Computed values

reaction MoCp2* + O* → Mo(cyclo[CCHCHCHCH])(Cp)* + OH* on Mo(111) by optB88-vdW//rev-vdW-DF2 (remark: the same calculation in rev-vdW-DF2 missed its lab check) → activation energy relative to the separately adsorbed reactants 1.13 eV
SiH surface species on a CoSi2(111) slab with silicon termination by rev-vdW-DF2 → net Bader charge of the adsorbate 0.26 e, adsorbate-induced work function change, one adsorbate per 1.12 nm² -0.21 eV, wavenumber of the stiffest harmonic adsorbate mode 2113 cm⁻¹
a-In–Ga–Zn–O with cation ratio In:Ga:Zn = 2:1:1, Ga atom (bonded to 5 O; 2.73 Å from the defect) at interstitial H (charge +1; as a hydroxyl; nearest metals Zn at 2.5 Å, Ga at 2.5 Å, In at 2.6 Å, Ga at 2.7 Å and In at 2.8 Å) by r2SCAN (remark: not checked against measurements; a learned potential made the glass; without the cell's charged background, about 0.2 eV higher per unit of positive charge; with the core hole its sign may differ) → Ga 1s binding energy shift without final-state effects, relative to the Ga average in the defect-free film 0.13 eV, Ga 1s BE shift (initial state only, same atom, defective minus pristine) -0.04 eV
Pca2₁ Hf0.5Zr0.5O2 with Sc on 6.25% and W on 3.12% of the cation sites, stress-free, Zr15Hf14Sc2WO64 SQS supercell, one configuration by LDA (remark: not checked against measurements) → average high-frequency dielectric constant ε_∞ 5.42
a-In–Ga–Zn–O with cation ratio In:Ga:Zn = 2:2:1, Zn atom (neighbours O at 1.91, 1.97, 2.00 and 2.07 Å; nearest metal Ga at 3.11 Å; 2.37 Å from the defect) at interstitial H (charge +1; as a hydroxyl; nearest metals Zn at 2.4 Å, Zn at 2.4 Å, In at 2.7 Å, In at 3.4 Å and Ga at 3.5 Å) by r2SCAN (remark: not checked against measurements; a learned potential made the glass; without the cell's charged background, about 0.2 eV higher per unit of positive charge; with the core hole its sign may differ) → Zn 1s binding energy shift without final-state effects, relative to the Zn average in the defect-free film 0.20 eV, Zn 1s BE shift (initial state only, same atom, defective minus pristine) 0.30 eV
HF-assisted hydrolysis of the Si–N bond in the silicon nitride cluster model Si(NHSiH3)3-NH2 in aqueous solution, microsolvated by 3 extra waters, 1 mol/L etchant, associative route by LC-ωPBE-D3(BJ)/SMD//B3LYP-D4 (remark: this method missed its lab check) → reactant-complex free energy at 25 °C, referenced to the free reactants -7.1 kJ mol⁻¹, activation free energy ΔG‡ from the isolated reactants to TS1 at 25 °C (H transfer with formation of the Si-O bond) 39.6 kJ mol⁻¹, free energy of the adduct intermediate relative to the isolated reactants at 25 °C 10.3 kJ mol⁻¹, free energy of the product complex with respect to the isolated reactants at 25 °C -63.2 kJ mol⁻¹
Ir(acac)3 precursor on hydroxylated α-Al2O3(0001) (bridging OH density 15.3 per nm²), associative (non-dissociative) adsorption at 0.73 nm⁻² by r2SCAN+rVV10 → net Bader charge of the adsorbate -0.02 e, adsorbate-induced shift of the vacuum level 0.01 eV
Ti(0001) bearing 7.6 terrace F per nm², etch step *TiF + *F → TiF2(g) (the Ti is an adatom, and takes F from the terrace), lateral cell area of 1.19 nm² by r2SCAN+rVV10 (remark: its electronic state is in doubt; r2SCAN+rVV10's magnetism here may be an artefact; the initial surface has a lower form; the open-shell product is less sure) → ΔZPE for the step to the separated products -0.06 eV
AlMe3 adsorbed on fluorinated β-Ga2O3(010), with 2.9 terminal F and 8.7 bridging F per nm², associative (non-dissociative) adsorption at 0.73 nm⁻² by HSE06-D3//r2SCAN+rVV10 (remark: not checked against measurements; partly dissociated, with a bond stretched by over 18%; counts from the monomer, though the vapour can be largely dimers; the surface is metastable, as it has a lower form; at best metastable, as a reacted form is lower in r2SCAN+rVV10) → adsorption energy (negative if bound) -2.04 eV
a 5-atom Co cluster on monolayer MoSe2 by r2SCAN+rVV10 (remark: this method missed its lab check; reactions weren't searched for, so a lower one may exist) → ΔE (surface-bond-breaking vs lowest-energy intact configuration) -1.87 eV
gaseous TaClBr2, name: dibromochlorotantalum by ωB97X-D3(BJ) (remark: a ground state's spin is unsure) → harmonic wavenumber of normal mode 1 of 6 in order of increasing frequency 38 cm⁻¹, harmonic wavenumber of normal mode 2 of 6 in order of increasing frequency 57 cm⁻¹, harmonic wavenumber of normal mode 3 of 6 in order of increasing frequency 65 cm⁻¹, harmonic wavenumber of normal mode 4 of 6 in order of increasing frequency 264 cm⁻¹, harmonic wavenumber of normal mode 5 of 6 in order of increasing frequency 265 cm⁻¹, harmonic wavenumber of normal mode 6 of 6 in order of increasing frequency 416 cm⁻¹
H-loss channel forming GaH2(CO)⁻ in DEA to gaseous GaH3(CO) by CCSD(T)//ωB97X-D3(BJ) (remark: not checked against measurements) → 0 K thermochemical threshold energy 2.05 eV
amorphous In-Ga-Zn oxide (In:Ga:Zn = 5:1:6), O atom (bonded to 2 In and 1 Zn; 2.80 Å from the defect) at an O vacancy holding one H (charge +1; as H on metal; the missing O was bonded to 1 In, 1 Ga and 1 Zn; nearest metals Ga at 1.8 Å, In at 2.0 Å, Zn at 2.8 Å, In at 3.4 Å and Zn at 3.7 Å) by r2SCAN (remark: not checked against measurements; a learned potential made the glass; without the cell's charged background, about 0.2 eV higher per unit of positive charge; with the core hole its sign may differ) → O 1s binding energy shift without final-state effects, relative to the O average in the defect-free film -0.31 eV, O 1s BE shift (initial state only, same atom, defective minus pristine) 0.05 eV
4H-SiC (space group P63mc), C on Si's site next to a vacancy of Si, 4H polytype, charge -1, spin 3/2, on the hexagonal site of Si and the quasi-cubic site of Si, about Cs symmetry, nucleus: Si with 4 C at 1.82 to 1.90 Å, 3.79 Å from the atom with the most spin, mean of 2 alike by HSE06 → spin density integrated over the atom's Voronoi cell 0.005 electrons, site-projected net spin of s character (PAW sphere) -0.003 electrons, p-orbital spin population in the atom's PAW sphere -0.006 electrons, atomic d spin population ρ_d (PAW sphere) 0.009 electrons
gas-phase reaction MoO2Br2 + HCl → MoO2BrCl + HBr by transition-state theory with Eckart tunneling on PBE0-D3(BJ)//ωB97X-D3(BJ) (remark: the same calculation in ωB97M-V missed its lab check on rates) → log10 k at 100 °C (high-pressure limit, k in cm³ molecule⁻¹ s⁻¹) -20.3, log10 k at 200 °C (high-pressure limit, k in cm³ molecule⁻¹ s⁻¹) -18.8, log10 k at 300 °C (high-pressure limit, k in cm³ molecule⁻¹ s⁻¹) -17.8, log10 k at 400 °C (high-pressure limit, k in cm³ molecule⁻¹ s⁻¹) -17.0
H-terminated Si(001)-(2×1), reaction SiH3(g) + H* → SiH4(g) (abstraction by a radical) at a surface Ge atom next to Si, 2.36 nm² slab cell by r2SCAN+rVV10 (remark: not checked against measurements) → reaction energy with both reactants and products at infinite separation -0.78 eV, E(adsorbed products) − E(separated reactants), before desorption -0.99 eV, E_des (product) 0.22 eV
CH3N(CH3)CHC(CH2)O on Ni-terminated δ-Ni2Si(100), axes b < a < c by RPBE//rev-vdW-DF2 (remark: the same calculation in rev-vdW-DF2 missed its lab check) → E_form using CH4, H2O, NH3 and H2 gases as references 6.73 eV
a-In–Ga–Zn–O with cation ratio In:Ga:Zn = 3:1:2, O atom (bonded to 4 In at 2.10 to 2.34 Å), defect-free, melt-quenched sample 7 by r2SCAN (remark: such values missed their lab check; a learned potential made the glass) → ¹⁷O quadrupole coupling C_Q (eQV_zz/h) 1.61 MHz, quadrupolar asymmetry parameter η_Q 0.39
gaseous CHFBrI, name: bromofluoroiodomethane by CCSD(T)//ωB97X-D3(BJ) → first vertical ionization energy 9.89 eV
amorphous InGaZnO4 quenched at 270 K/ps, O atom (bonded to 2 In and 2 Zn; 3.75 Å from the defect) at an O vacancy (charge +2; the missing O was bonded to 2 In and 2 Zn; nearest metals Zn at 1.6 Å, Zn at 1.9 Å, In at 2.5 Å, In at 2.6 Å and Ga at 3.0 Å) by LAK on r2SCAN geometries (remark: such values missed their lab check; a learned potential made the glass; includes a lasting rearrangement of the glass) → ¹⁷O quadrupole coupling C_Q (eQV_zz/h) 3.39 MHz
bare amorphous HfO2, reaction HfCl4 → HfCl3* + Cl* (dissociative adsorption), 1.19 nm² cell by r2SCAN+rVV10 (remark: this method missed its lab check on barriers; a lower path may exist; one patch of a glass that a learned potential made) → energy barrier relative to the adsorbed reactants 0.50 eV, TS energy relative to isolated reactants -2.32 eV, backward energy barrier 0.31 eV
a-Ga-Zn-O (cation ratio Ga:Zn = 1:2), Ga atom (bonded to 4 O at 1.78 to 1.88 Å), defect-free, melt-quenched sample 2 by r2SCAN (remark: such values missed their lab check; a learned potential made the glass) → ⁷¹Ga NMR quadrupolar coupling parameter C_Q 26.5 MHz, quadrupolar asymmetry parameter η_Q 0.63
the gas-phase reaction IrCl(PF3)2 → Ir(PF3)2 + Cl by PBE0-D3(BJ) → reactant Ir-Cl distance to the leaving group 2.208 Å, summed Wiberg-Mayer bond order to the departing ligand 0.59, compliance-based force constant of the bond that breaks 278 N/m, atoms-in-molecules (AIM) charge on the leaving ligand in the reactant -0.49 e, electronic dissociation energy to frozen fragments 501 kJ mol⁻¹
Rh_6 cluster on uncovered β-Si3N4(0001), lowest-energy flat-lying configuration by r2SCAN+rVV10 (remark: the program warned about an electronic state; the surface is metastable, as it has a lower form) → smallest Rh-Rh separation within the cluster 2.58 Å, nearest-neighbor distance to a surface N atom 1.96 Å, cluster charge by Bader (QTAIM) partitioning -0.28 e, m_s of the cluster (Hirshfeld, net) 1.6 Bohr magnetons, adhesion energy from a single-point free-cluster reference at the supported geometry (positive if bound) 20.75 eV